| formula | symmetry | system | functional | mean separation ⟨d⟩ between niobium and its 6 closest neighbors [Å] | mean separation ⟨d⟩ between tantalum and its 6 closest neighbors [Å] |
|---|---|---|---|---|---|
| HfTiTaNbN4 | P2/m | (1,1) superlattice | r2SCAN | 2.220 | 2.224 |